Compound; Space group; System; Method; Result; measured
VWSi4; Cmmm, No. 65; +0.5% uniaxial strain along [100]; r²SCAN; "length of lattice vector a 4.511 Å; lattice constant b 7.773 Å; unit-cell parameter c 4.482 Å; ρ 7.335 g cm⁻³; nearest-neighbor distance averaged over all atoms 2.566 Å; minimum first-shell distance around V 2.575 Å"; -
Au2Mn2OF6; Fd-3m, No. 227; -; PBE+U; length of lattice vector a 10.72 Å; -
FePt3; P4/mmm, No. 123; +0.75% biaxial strain in the (001) plane; PBEsol; "length of lattice vector a 3.902 Å; unit-cell parameter c 3.794 Å; ρ 18.43 g cm⁻³; nearest-neighbor distance averaged over all atoms 2.721 Å; minimum first-shell distance around Pt 2.721 Å; longest Pt bond length in the first coordination shell 2.759 Å"; unstrained FePt3 (isoferroplatinum, Pm-3m): density = 18.42 g/cm³ (calculated from X-ray cell)
ordered In0.5GaAl0.5O3; R3, No. 146; +2.4% biaxial strain in the (0001) plane; PBEsol; "length of lattice vector a 5.200 Å; unit-cell parameter c 13.40 Å; ρ 5.989 g cm⁻³; nearest-neighbor distance averaged over all atoms 1.963 Å; minimum first-shell distance around O 1.945 Å; longest O bond length in the first coordination shell 2.280 Å"; -